- gaseous Hf(OMe)3(OSiMe3)⁻, doublet, anion of: trimethoxo(trimethylsiloxo)hafnium: ωB97X-D3(BJ) (remark: the ion is at best metastable) minimum Hf–O distance between central atom and ligand 1.992 Å, longest Hf–O distance from the central atom to a ligand 2.046 Å, O-Hf-O bond angle (min.) 88 °, largest O–Hf–O bond angle 171 °